Simulation summary

compound  space group  theory  remark  piezoelectric strain constant d31 [pC/N]  piezoelectric strain constant d32 [pC/N]  piezoelectric strain constant d33 [pC/N]  piezoelectric strain constant d34 [pC/N]  piezoelectric strain constant d35 [pC/N]  piezoelectric strain constant d36 [pC/N]
Nb₂Ba₆O₁₁  P1, triclinic  r2SCAN meta-GGA  signs depend on the cell's orientation  -0.4  0.5  -0.2  1.6  -0.5  0.4